{"compound": "Cs₂InF₅", "space_group": "P4/mmm, No. 123", "method": "PBEsol", "computed largest Eg near the Fermi energy [eV]": 5.090, "computed energy gap between occupied and unoccupied states [eV]": 5.090}
{"compound": "SiC", "space_group": "P3m1, No. 156", "method": "HSE06", "computed largest Eg near the Fermi energy [eV]": 2.666, "computed energy gap between occupied and unoccupied states [eV]": 2.666, "experiment": "SiC (6H, P63mc): band gap 3.02 eV (298 K)"}